Computed values

ordered Cd$_{0.2}$Zn$_{0.8}$Te$_{0.8}$S$_{0.2}$ (space group Imm2, orthorhombic)
functional: r2SCAN + SOC
900 K thermoelectric power (TEP) without doping: -476 μV K⁻¹

PdSi$_{3}$P$_{2}$ (space group P1, triclinic)
functional: r2SCAN + SOC
remark: The undoped crystal's own electrons and holes change the coefficient by 10 μV/K or more up to 10¹⁸ per cm³ at 300 K, up to 10¹⁹ at 600 K and up to 10²⁰ at 900 K, and the second set's often at heavier doping and lower temperature too. Those values, of which some even have their sign reversed, hang on the gap, and on giving electrons and holes the same relaxation time. r2SCAN usually makes a gap too narrow. HSE06 gives these bands a gap of 0.35 eV
300 K thermoelectric power (TEP) without doping: -26 μV K⁻¹
600 K thermoelectric power (TEP) without doping: -14 μV K⁻¹
900 K thermoelectric power (TEP) without doping: -26 μV K⁻¹